DFT results

We ran r2SCAN meta-GGA on the S-on-Ni substitutional defect at a CsCl-type NiAl Σ5 (210)[001] symmetric tilt CSL boundary (GB solute coverage = 5.45 atoms nm⁻²) (remark: the solute changed the boundary's structure) and found that its nearest-neighbor S-Ni distance (shortest) is 2.20 Å, its nearest-neighbor S-Al distance (shortest) is 2.26 Å, its Bader charge on the sulfur solute is -1.41 e and its expansion normal to the boundary relative to the clean boundary is 0.39 Å.